Simulation summary

RPBE on r2SCAN geometries predicts that dissolved Rh in WC in P-6m2 (rich limits set by the pure elements or spontaneous vacancies, ignoring other compounds) (remark: the same calculation in r2SCAN missed its lab check) has an equilibrium activation energy of diffusion by W vacancies, from its most stable site (W-rich) of 9.28 eV and an equilibrium activation energy of diffusion by W vacancies, from its most stable site (C-rich) of 8.87 eV.